| Crystal | Symmetry | System | Method | Remark | Result |
|---|---|---|---|---|---|
| O⁻ + ReF3 dissociation channel of isolated ReOF3⁻ | - | - | ωB97M-V//ωB97X-D3(BJ) | not checked against measurements | 0 K dissociation energy 7.54 eV |
| (10-10) 180° domain wall in wurtzite SiC | - | m-plane IDB*, +4% basal-plane biaxial strain | r2SCAN+rVV10 | this method missed its lab check | expansion normal to the domain wall 4 pm |
| clean GaSb(110) surface | - | reaction N (adatom) + Sb (top layer) → N (top layer) + Sb (adatom) (an adatom's exchange into the top layer), slab model with a 1.58 nm² lateral cell | rev-vdW-DF2//r2SCAN+rVV10 | not checked against measurements; other bonds change too | Ea 0.39 eV; reverse activation energy 0.28 eV |
| gas-phase ion-pair formation e⁻ + SiF2(NHtBu) → SiF2⁻ + NHtBu⁺ (rearranged) + e⁻ | - | - | r2SCAN-D4//ωB97X-D3(BJ) | not checked against measurements | 0 K thermochemical threshold energy 7.03 eV |
| MgO (magnesium oxide) | - | B at the Mg position, off-centre B configuration, q = +1, n_def = 1 × 10^20 cm^-3, phonon–electron scattering omitted | HSE06 (partly with r2SCAN force constants) + T-matrix and Boltzmann transport | the same calculation in r2SCAN missed its lab check on dopants that give free carriers; the defect's scattering is probably a little low | mode-averaged phonon-defect scattering rate at 2 THz with only the interatomic force constants (IFCs) perturbed 1.2 ns⁻¹; mode-averaged phonon-defect scattering rate at 3 THz with only the interatomic force constants (IFCs) perturbed 5.9 ns⁻¹; mode-averaged phonon-defect scattering rate at 4 THz with only the interatomic force constants (IFCs) perturbed 20 ns⁻¹; mode-averaged phonon-defect scattering rate at 6 THz with only the interatomic force constants (IFCs) perturbed 190 ns⁻¹; mode-averaged phonon-defect scattering rate at 8 THz with only the interatomic force constants (IFCs) perturbed 150 ns⁻¹; mode-averaged phonon-defect scattering rate at 12 THz with only the interatomic force constants (IFCs) perturbed 210 ns⁻¹ |
| aqueous complex formation ([TiO(H2O)5]^2+ + C5H8O2 = [Ti(C5H7O2)(OH)(H2O)3]^2+ + 2 H2O) | - | ligand, in any protonation state: acetylacetonate | r2SCAN-D4/SMD//B3LYP-D4 with no outer waters | not checked against measurements, and ωB97M-V/SMD's mean absolute error on binding constants is 8.1 log units | log_10 K (25 °C) 7.6 |
| polar orthorhombic (Pca21) HfO2 with Ti on 6.25% of the cation sites | - | (001) film at +1% biaxial strain, one quasi-random Hf30Ti2O64 cell, single domain, axis 1 the long one and 3 along the polarization as counted from fluorite | r2SCAN meta-GGA | not checked against measurements | d33,f along the film normal -5.19 pm/V |
| free pair of neutral lithium atoms | - | zero of energy at infinitely separated atoms, lowest electronic state obtained | scalar-relativistic CCSD(T) | not checked against measurements | interaction energy at a separation of 0.6 Å 28.57 eV; interaction energy at a separation of 1.4 Å 1.922 eV; interaction energy at a separation of 1.5 Å 1.349 eV; interaction energy at a separation of 1.6 Å 0.852 eV; interaction energy at a separation of 1.8 Å 0.066 eV; interaction energy at a separation of 2 Å -0.469 eV |
| ZnO (zinc oxide) | - | Li at the Zn position, defects of charge -1 at 1×10²⁰ cm⁻³, no scattering by free electrons or holes, mean over crystal directions | r2SCAN + T-matrix and Boltzmann transport | this method missed its lab check on dopants that give free carriers; the defect's scattering is probably a little low | κL (300 K, defect IFC perturbation only) 42.6 W/m·K |
| the aqueous oxidation of the Ge-H bond of Ge(SiH3)F2-H (a cluster model of SiGe) by peracetic acid | - | 3 further explicit waters, etchant at 1 mol/L, multistep oxidation | ωB97M-V/C-PCM//B3LYP-D4 | this method missed its lab check; probably too high, as this functional overestimates saddles with a long O-O bond; ωB97M-V's barriers for Ge and SiGe are far above those from measured etch rates | ΔG‡(25 °C, largest rise from reactants or any earlier minimum) 137.3 kJ/mol; base-10 logarithm of the per-bond Eyring rate in s⁻¹ at 25 °C and an etchant concentration of 1 mol L⁻¹ -11.3 |
| amorphous InGaZnO4 (cooled at 270 K/ps) | - | O atom (bonded to 2 In and 1 Ga; 2.63 Å from the defect) at an O vacancy (charge 0; the missing O was bonded to 1 In and 2 Ga; nearest metals Ga at 1.4 Å, Ga at 1.5 Å, In at 2.3 Å, In at 3.3 Å and In at 3.7 Å) | LAK on r2SCAN geometries | such values missed their lab check; a learned potential made the glass; includes a lasting rearrangement of the glass | C_Q (e²qQ/h) of ¹⁷O 4.11 MHz |
| B-Ta2O5 | - | Ru at an interstitial site | DD-RSH-CAM | a lower state may be missing; less sure for a partly filled d or f shell; this method missed its lab check | charge-state transition level (4+/5+) referenced to the VBM 1.89 eV; charge-state transition level (4+/5+) under the CBM 3.76 eV; charge-state transition level (3+/4+) referenced to the VBM 2.57 eV; charge-state transition level (3+/4+) under the CBM 3.08 eV; charge-state transition level (2+/3+) referenced to the VBM 2.96 eV; charge-state transition level (2+/3+) under the CBM 2.69 eV |
| gas-phase reaction RhCl → Rh + Cl | - | - | a collision-limit estimate on ωB97M(2)//PBE0-D3(BJ) | not checked against measurements; spin-orbit coupling is treated only roughly; a ground state's spin is unsure | log10(k∞,max/s⁻¹) at 200 °C -26.1; log10(k∞,max/s⁻¹) at 300 °C -19.0; log10(k∞,max/s⁻¹) at 400 °C -14.0 |
| gas-phase dissociative ionization e⁻ + SnMe2F2 → SnMe2F⁺ + F + 2 e⁻ | - | - | CCSD(T)//ωB97X-D3(BJ) | not checked against measurements | 0 K thermochemical threshold energy 12.37 eV |
| (0001)-oriented wurtzite Al0.67Sc0.33N between short-circuited nitrogen-terminated VN(111) electrodes | - | monodomain film with 8 cation planes and abrupt contacts, minority cation ordered in zigzag chains, mismatch taken up by straining the rocksalt VN, contact at the head end of P | r2SCAN+rVV10 | not checked against measurements; an electrode reconstructed | interplanar distance from the film's interfacial cation layer to the nearest electrode plane 2.01 Å; rumpling of the electrode's first atomic plane 0.09 Å; net Bader charge on the half of the electrode adjacent to the interface -5.54 e/nm²; average Bader charge per N atom in the film's outermost N layer -2.20 e; furthest extent of the film's nitrogen beyond its last cation layer towards the electrode -0.53 Å |
| freestanding (001)-oriented HfO2 thin film 12 cation layers thick, cut from the ferroelectric orthorhombic Pca2_1 phase | - | c-axis polarization, per 26 Å² cell: 1 extra F⁻ on the positive side, 1 F in place of O on the negative side | r2SCAN+rVV10 | not checked against measurements; rough, as the bare film leaves this phase | energy change relative to the clean slab per surface charge pair added, with HF uptake and H2O release (negative if favourable) -2.472 eV |
| aqueous oxidation of the Si-Sb bond of SiH2(OH)-SbH2 (a cluster model of antimony-doped silicon) by H2O2 | - | 1 M etchant, +3 explicit H2O, multi-step oxidation | ωB97M-V/SMD//B3LYP-D4 | this method missed its lab check | electronic energy of the pre-reaction complex with respect to the separated reactants -33.8 kJ/mol; relative electronic energy of TS1 (Si–O formation and H transfer, separated reactants set to zero) 23.3 kJ/mol; Eel(INT1, adduct) − Eel(separated reactants) 18.4 kJ/mol; TS2 electronic energy (Si-Sb bond breaks, vs. free reactants) 27.3 kJ/mol; relative electronic energy of the second intermediate (bond cleaved, new group at the center, separated reactants set to zero) 10.4 kJ/mol; electronic energy of the third transition state relative to the separated reactants (Sb-O forms, O-O breaks and H transfer) 35.2 kJ/mol |
| gas-phase dissociative ionization e⁻ + HfEtCl2 → HfCl2 + C2H5⁺ + 2 e⁻ | - | - | ωB97M-V//ωB97X-D3(BJ) | not checked against measurements | 0 K thermochemical threshold energy 10.78 eV |
| the gas-phase reaction SiPh(OMe)3 + NH3 → SiPh(NH2)(OMe)2 + MeOH | - | - | r2SCAN-D4//PBE0-D3(BJ) | not checked against measurements; the barrier from the reactants' complex may be much higher | enthalpy of activation at 298 K (one step, relative to separated reactants) 108.7 kJ/mol |
| amorphous In-Ga-Zn oxide (In:Ga:Zn = 4:2:3) | - | O atom (bonded to 2 Ga and 1 Zn; 1.99 Å from the defect) at interstitial H (charge -1; as a hydroxyl; nearest metals Ga at 2.4 Å, Zn at 2.5 Å, Ga at 2.8 Å, Ga at 2.9 Å and In at 3.0 Å) | r2SCAN meta-GGA | not checked against measurements; a learned potential made the glass; it may ionize in a larger cell; metals trap two of the electrons, and in HSE06 such forms are almost never as stable as charge +1; includes a lasting rearrangement of the glass; without the cell's charged background, about 0.2 eV higher per unit of positive charge; with the core hole its sign may differ | initial-state O 1s core-level shift (CLS) from the mean O binding energy in the defect-free film 0.17 eV; initial-state O 1s core-level binding energy shift relative to the same atom in the defect-free structure 0.29 eV |
| monoclinic HfZrO4 (hafnium zirconium oxide) | Pc | complex of a Hf vacancy and H at an interstitial site, polar orthorhombic phase, Hf and Zr in alternate (001) planes, charge -1, atom: O with 1 H at 0.98 Å and 2 Zr at 2.09 to 2.17 Å, 1.0 Å from the defect | r2SCAN ΔSCF | such values missed their lab check | ΔEB(O 1s) relative to the same site in the perfect lattice 1.22 eV; O 1s core-level binding energy shift relative to the average over O sites in the perfect crystal 1.00 eV; initial-state contribution to the O 1s core-level shift relative to the same site in the perfect crystal 0.52 eV; final-state relaxation contribution to the O 1s BE shift from the perfect-lattice value at the same site 0.70 eV |
| homogeneous gas-phase protolytic reaction between ZrCl4 and CH3OH producing Zr(CH3O)Cl3 and HCl | - | - | ωB97X-D3(BJ) | - | r(Zr–Cl) of the reacting bond in the first reactant 2.31 Å; Mayer bond order of the first reactant's reacting zirconium–chlorine bond 1.12; Zr Hirshfeld charge (first reactant) 0.63 e; internuclear distance of the reacting H–O bond in the second reactant 0.96 Å; Mayer bond order of the reacting H-O bond in the second reactant 0.98 |
| XeF2 on the fully Si–H terminated Si(110) surface | - | molecularly adsorbed at 0.80 per nm² | r2SCAN+rVV10 | at best metastable, as a reacted form is lower in r2SCAN+rVV10 | adsorbate net charge from Bader analysis -0.02 e; vacuum energy level shift on adsorption 0.00 eV |
| the reaction CH3I* → CH3* + I* on Si-terminated PtSi(011) (axes b < a < c) | - | - | optB88-vdW//rev-vdW-DF2 | not checked against measurements | ΔrE for separately adsorbed species -2.28 eV |
| amorphous Al2O3 surface with an OH density of 7.2 nm⁻² | - | reaction EtI → I* + C2H5* (EtI = iodoethane), 1.11 nm² surface unit cell, gas-phase pressure of 10 Pa | transition-state theory on optB88-vdW//r2SCAN+rVV10 | r2SCAN+rVV10 missed its lab check on sticking probabilities; one patch of a glass that a learned potential made; other bonds change too; the slab has a lower form; with estimated vibrations | log10 k_fwd (k_fwd in s⁻¹, adsorbed reactant) at 250 °C -0.2 |
| clean GaN(10-10) surface | - | neutral Mg atom on Ga's site, slab model with a 1.32 nm² lateral cell | HSE06-D3(BJ)//r2SCAN+rVV10 | r2SCAN+rVV10 missed its lab check; a carrier lies partly on the slab's underside; may include the trapping of the dopant's carrier | segregation energy, 6th atomic layer → first (top) atomic layer (negative = favourable) -1.58 eV; ΔE_seg from layer 6 to layer 2, negative when the atom prefers layer 2 -0.35 eV; ΔE_seg(L6→L3), negative for favourable segregation -0.58 eV; ΔE(6→4), negative when favorable -0.42 eV |
| hexagonal Ru | P63/mmc | shear displacement of 1/3[-12-10] across the (10-11) slip plane | RPBE on r2SCAN geometries | not checked against measurements | unstable SFE with both in-plane and out-of-plane relaxation 1401 mJ/m² |
| interstitial H near the interface of amorphous HfO2 on monolayer WSe2 | - | 6.7 Å into the amorphous HfO2 from interface 2, bonded to 1 O at charge +1, bonded to 2 Hf at charge -1 | HISS | one site in one model; the same calculation in HSE06 missed its lab check | trap energy above the valence band of 1L WSe2, +1/-1 transition 1.53 eV |
| the gas-phase dissociative electron attachment e⁻ + Mo(NtBu)Me2 → Mo(NtBu)Me⁻ + CH3 | - | - | PBE0-D3(BJ)//ωB97X-D3(BJ) | not checked against measurements | 0 K thermochemical threshold energy 1.94 eV |
| bare TiN(100) | - | reaction pyrrole → C4H4N* + H* (by C-H scission, with the H going to the surface's N), 1.16 nm² cell | optB88-vdW//r2SCAN+rVV10 | not checked against measurements; its electronic state is in doubt | reaction energy from the separated reactants to the adsorbed products 0.40 eV |
| dissociation of adsorbed MoF2 into MoF* and F* on Si-terminated Mo3Si(110) | - | - | harmonic transition-state theory on optB88-vdW//rev-vdW-DF2 | the same calculation in rev-vdW-DF2 missed its lab check on barriers | base-10 logarithm of the forward reaction rate constant in s⁻¹ at 200 °C 11.6; base-10 logarithm of the forward reaction rate constant in s⁻¹ at 300 °C 11.8; base-10 logarithm of the forward reaction rate constant in s⁻¹ at 400 °C 11.9; log10 kb (s⁻¹ per site, unit coverages) at 300 °C 7.5 |
| bare Co(0001) | - | reaction [C5H7O2]* + Ru(tmm)(CO)3 → [C5H7O2]Ru(tmm)(CO)2* + CO (Ru(tmm)(CO)3 = tricarbonyl(trimethylenemethane)ruthenium) at a full inhibitor layer of acetylacetone (enol) (bound by Hacac → C5H7O2* + ½ H2; 2.7 per nm²), 1.47 nm² cell | r2SCAN+rVV10 | an unconfirmed saddle | Bader partial charge on the reacting O atom in the transition-state structure -1.22 e; Bader partial charge on the reacting Ru atom in the transition-state structure 0.91 e; Bader partial charge on the reacting C atom in the transition-state structure 1.12 e |